| compound | case | functional | remark | core-level Hf 4f7/2 binding energy (from the vacuum level of the adsorbate-free surface, calibrated to one measured line) [eV] |
|---|---|---|---|---|
| bare monoclinic HfO2(-111) | surface Hf atom (bonded to 6 O, and to 2 F of the adsorbate; 1.3 Å below the adsorbate-free surface's top heavy atom) beside the adsorbed product of the step MoF6 → MoF5* + F*, coverage 0.76 per nm² | r2SCAN ΔSCF on r2SCAN+rVV10 geometries | its lab check passed, but had no case like this; its calibration, in a metal, may not carry over; the product may have lower forms; less sure for a transition metal in a compound | 21.85 |